Simulation summary

the elementary step MoO2(NH2)Br* → MoO2(NH)Br* + H* on β-Mo2N(001) (Mo/N termination) was studied in RPBE//rev-vdW-DF2 (remark: this method puts whole depositions too far uphill; the program warned about an electronic state), where its reaction energy (each species adsorbed separately) equals 0.53 eV.
Within r2SCAN+rVV10//rev-vdW-DF2, COH* → OH* + C* on Si-terminated Mo3Si(110) (remark: not checked against measurements) is found to have a reaction energy (each species adsorbed separately) of -0.46 eV.
Within RPBE//rev-vdW-DF2, the surface reaction CH3CHCH_ads → CH2CHCH_ads + H_ads on NiSi(111), Ni/Si termination (remark: not checked against measurements) is found to have a reaction energy (each species adsorbed separately) of 0.18 eV.
The reaction aniline → NHPh* + H* (by N-H scission) on amorphous HfO2 with 6.7 F per nm² (1.19 nm² cell) was studied in r2SCAN+rVV10 (remark: not checked against measurements; one patch of a glass that a learned potential made; the slab has a lower form), where its reaction energy (from the separated reactants to the adsorbed products) equals -0.48 eV.
Within r2SCAN+rVV10, the reaction BCl2* → BCl* + Cl* (decomposition of an adsorbed fragment; the group's Cl moves to a surface Si atom that is two bonds from its site, and its B atom bonds to a surface Ge atom that is two bonds from its site) at the two atoms of one dimer (Si-BCl2 and Si-Cl) on otherwise adsorbate-free Si0.5Ge0.5(001) 2×1 surface, epitaxially strained to Si (−2.0%) (surface cell area 2.36 nm²) (remark: not checked against measurements; one random arrangement of the alloy) is found to have a reaction energy (to the product, at the best site found) of -0.36 eV.
Within ωB97M-V//r2SCAN+rVV10, the etch step (*CH2)(*O)2SiF + H(g) → (*O)2SiF• + *CH3 (H• breaking the Si-C back bond, from the C side; CH2 in place of one of the site's O neighbours) on α-cristobalite SiO2(101) with 4.9 single Si-OH groups per nm² (surface unit cell of 1.63 nm²) (remark: not checked against measurements; the product probably lies well above its usual form) is found to have a reaction energy (from the separated reactants to the product) of 0.25 eV.
Within optB88-vdW//rev-vdW-DF2, CHC* → C2* + H* on the Si-terminated tetragonal WSi2(112) surface (remark: not checked against measurements) is found to have a reaction energy (each species adsorbed separately) of 1.01 eV.
the reaction Ti(CH3CH(CH3)OH)(CH3CH(CH3)O)2N* → Ti(CH3CH(CH3)O)2N* + CH3CH(CH3)OH* on N/Ti-terminated TiN(100) was studied in rev-vdW-DF2 (remark: this method puts whole depositions too far uphill), where its reaction energy (each species adsorbed separately) equals 0.40 eV.
Within rev-vdW-DF2, breakdown of C2H5 already adsorbed on Al/Co-terminated CoAl(110) into CH3* and CH2* (remark: not checked against measurements) is found to have a reaction energy (each species adsorbed separately) of 0.01 eV.
The reaction Si-O + H2 → Si-H + H-O of one molecule with one Si-O bond in amorphous SiOCN containing 11 atomic percent hydrogen (modeled as Si40O40N18C10H14) (lowest value found among bonds of this type) was studied in r2SCAN on r2SCAN+rVV10 geometries (remark: the same calculation in r2SCAN+rVV10 missed its lab check on reaction energies; the glass is a bond-switching model), where its reaction energy (from the free gas and the empty glass, negative if favourable) equals 0.11 eV.
Within optB88-vdW//rev-vdW-DF2, CCHCCHCHCHCO* → CHCHCHCCHC* + CO* on Rh(111) (remark: not checked against measurements) is found to have a reaction energy (each species adsorbed separately) of -0.41 eV.
The reaction MoO2Cl2 → MoO2Cl* + Cl* at a full inhibitor layer of methanesulfonic acid (bound by MeSO3H → CH3SO3* + ½ H2; 5.9 per nm²), less one molecule per cell, on clean molybdenum (110) surface (1.54 nm² surface unit cell) was studied in r2SCAN+rVV10 (remark: not checked against measurements; the inhibitors move aside, over an unknown barrier; the reference layer relaxed to a lower form), where its reaction energy (from the separated reactants to the adsorbed products) equals -0.82 eV.
The reaction [C2H3O2]* + MoO2(acac)2 → acac* + [C2H3O2]MoO2(acac) (MoO2(acac)2 = bis(acetylacetonato)dioxomolybdenum) at a full inhibitor layer of acetic acid (bound by AcOH + NH2* → C2H3O2* + NH3; 4.3 per nm²), less one molecule per cell, on amorphous Si3N4, surface groups: 4.3 NH2/nm² + 4.3 NH/nm² (1.16 nm² surface unit cell) was studied in HSE06-D3(BJ)//r2SCAN+rVV10 (remark: not checked against measurements; its edge-sharing tetrahedra may be unusually reactive; one patch of a glass that a learned potential made; the slab has a lower form), where its reaction energy (from the separated reactants to the separated products) equals 0.47 eV.
Within r2SCAN+rVV10//rev-vdW-DF2, the surface reaction AlFI3_ads → AlI3_ads + F_ads on IrAl(110), Al/Ir termination (remark: this method puts whole depositions too far uphill; a bond is so stretched that an adsorbate may be little more than its pieces) is found to have a reaction energy (each species adsorbed separately) of 1.17 eV.
Within optB88-vdW//rev-vdW-DF2, the reaction cyclo[C(CHC)CHCHCHCH]* → CHCHCHC(CH)CHC* on Ru(0001) precovered with 3.9 O per nm² (1.02 nm² cell) (remark: not checked against measurements; the layer rearranges into a higher form than its reference, and a lower one may exist) is found to have a reaction energy (each species adsorbed separately) of 0.70 eV.
the reaction SiI3* → SiI2* + I* on Si-terminated C49-TiSi2(021) (axes a < c < b) was studied in rev-vdW-DF2 (remark: not checked against measurements; the surface itself rearranges; an adsorbate has partly split), where its reaction energy (each species adsorbed separately) equals -0.77 eV.
The reaction GeH2(g) → GeH2* (addition to dangling bonds; the Ge atom bridges the two sites) at the two atoms of the upper terrace's last dimer (bare Si and bare Si) on clean Si(001)-2×1 with rebonded SB steps (4.73 nm² cell) was studied in HSE06-D3(BJ)//r2SCAN+rVV10 (remark: not checked against measurements; other bonds change too; the product isn't quite the equation's; the steps were kept buckled, though a level form with spins is lower in some methods), where its reaction energy (from the separated reactants to the product) equals -2.87 eV.
Within optB88-vdW//rev-vdW-DF2, the reaction ScCp2* + H* → Sc(Cp)* + CpH* on Al/Sc-terminated Al3Sc(111) (remark: this method puts whole depositions too far uphill) is found to have a reaction energy (each species adsorbed separately) of 0.84 eV.
dissociation of adsorbed AlFI3 into AlI3* and F* on Al-terminated Al3Ti(110) was studied in r2SCAN+rVV10//rev-vdW-DF2 (remark: this method puts whole depositions too far uphill), where its reaction energy (each species adsorbed separately) equals -0.46 eV.
Within optB88-vdW//rev-vdW-DF2, the reaction NH2* → NH* + H* on Si-terminated tetragonal MoSi2(112) (remark: not checked against measurements) is found to have a reaction energy (each species adsorbed separately) of -0.15 eV.
Within r2SCAN+rVV10, the reaction Si-Si + HF → Si-F + H-Si of one molecule with one Si-Si bond in amorphous Si40O70 (SiOₓ, x = 1.75) (at one 2.35 Å bond picked for a low product, with the attacked Si bonded to 3 O and 1 Si, and the leaving Si to 3 O and 1 Si at angles of 106°, 111° and 113° to the bond) (remark: this method missed its lab check on reaction energies; the glass is a bond-switching model) is found to have a reaction energy (from the free gas and the empty glass, negative if favourable) of -1.98 eV.
Within RPBE//rev-vdW-DF2, the dissociation step *CCHC → *CHC + *C on the (111) facet of Ni (remark: not checked against measurements) is found to have a reaction energy (each species adsorbed separately) of 0.34 eV.
the reaction Ru(Me-amd)* → Ru* + Me-amd* on Ru/Si-terminated CsCl-type RuSi(110) (Me-amd: N,N'-dimethylacetamidinate) was studied in optB88-vdW//rev-vdW-DF2 (remark: this method puts whole depositions too far uphill), where its reaction energy (each species adsorbed separately) equals 0.28 eV.
Within r2SCAN+rVV10//rev-vdW-DF2, Al–amidinate bond cleavage in Al(CH3CH(CH2)CH3)(Me-amd)* yielding Al(CH3CH(CH2)CH3)* + Me-amd* on NiAl(110) with Al/Ni termination (Me-amd: N,N'-dimethylacetamidinate) (remark: this method puts whole depositions too far uphill) is found to have a reaction energy (each species adsorbed separately) of 0.46 eV.
the decomposition TiCl2* → TiCl* + Cl* over Al-terminated γ-TiAl(110) was studied in optB88-vdW//rev-vdW-DF2 (remark: this method puts whole depositions too far uphill), where its reaction energy (each species adsorbed separately) equals 0.79 eV.
NHN(ads) → N2(ads) + H(ads) on the Cu(111) surface was studied in optB88-vdW//rev-vdW-DF2 (remark: not checked against measurements), where its reaction energy (each species adsorbed separately) equals -1.50 eV.
Within rev-vdW-DF2//r2SCAN+rVV10, the reaction HfCl4 → HfCl3* + Cl* at a full inhibitor layer of acetylacetone (enol) (bound by Hacac + OH* → C5H7O2* + H2O; 2.8 per nm²) on native copper oxide modeled as Cu2O(100) with 5.6 bridging OH nm⁻² (1.43 nm² surface unit cell) (remark: not checked against measurements; in the adsorbed product the ligand only bridges to the surface) is found to have a reaction energy (from the separated reactants to the adsorbed products) of -0.50 eV.
Within r2SCAN+rVV10//rev-vdW-DF2, the reaction Rh(CH2CHCH)* → Rh* + CH2CHCH* on Si-terminated MnP-type RhSi(011) (axes b < a < c) (remark: this method puts whole depositions too far uphill) is found to have a reaction energy (each species adsorbed separately) of 0.30 eV.
Within rev-vdW-DF2, the reaction CH3* → CH2* + H* on Al-terminated RuAl(100) precovered with 5.6 CH3 per nm² (1.07 nm² surface supercell) (remark: not checked against measurements; the layer rearranges into a higher form than its reference, and a lower one may exist) is found to have a reaction energy (each species adsorbed separately) of 0.68 eV.
dissociation of adsorbed CH2NH2 into CHNH2* and H* on Si-terminated TaSi2(10-12) was studied in optB88-vdW//rev-vdW-DF2 (remark: not checked against measurements; the surface itself rearranges), where its reaction energy (each species adsorbed separately) equals 0.38 eV.
The reaction Si-CH3 + H2S → Si-SH + CH4 of one molecule with one Si-CH3 bond in amorphous Si36N22C28H54 (SiCN:H, [H] = 39 at.%) (attack on Si bonded to 2 N and 2 C, cleaving one 1.87 Å bond to C that carries 3 H and 1 Si, at 109°, 110° and 114° to that bond, site chosen for low product energy) was studied in r2SCAN on r2SCAN+rVV10 geometries (remark: the same calculation in r2SCAN+rVV10 missed its lab check on reaction energies; the glass is a bond-switching model), where its reaction energy (from the free gas and the empty glass, with the by-product removed to the gas, negative if favourable) equals -1.00 eV.
the reaction Nb(CH3)3Cl2* + SiH3* → Nb(CH3)3Cl* + SiH3Cl* on the Si-terminated NbSi2(10-12) surface was studied in optB88-vdW//rev-vdW-DF2 (remark: this method puts whole depositions too far uphill), where its reaction energy (each species adsorbed separately) equals 0.23 eV.